Computed values

formula  space group  case  method  remark  result
ordered Hf₀.₅Zr₀.₅O₂  No. 7  interstitial H atom next to W replacing Hf (Hᵢ–W_Hf), polar orthorhombic phase, Hf and Zr in alternate (001) planes, charge -1, spin 1, about C1 symmetry, nucleus: O with 1 W at 2.10 Å, 1 Hf at 2.14 Å and 1 Zr at 2.14 Å, 2.1 Å from the atom with the most spin  PBEsol on HSE06 geometries  -  ¹⁷O Fermi contact term -0.19 MHz; A_dip(¹⁷O) (A∥ = A_iso + 2A_dip) -2.84 MHz; oxygen-17 quadrupole coupling constant (QCC) -2.25 MHz; spin-up minus spin-down electron count in the atom's Voronoi cell 0.070 electrons
gas-phase ion-pair formation e⁻ + GeF(hmds) → GeF⁻ + hmds⁺ (rearranged) + e⁻  -  hmds: bis(trimethylsilyl)amido  B2GP-PLYP-D3(BJ)//ωB97X-D3(BJ)  not checked against measurements  thermochemical threshold at 0 K 8.82 eV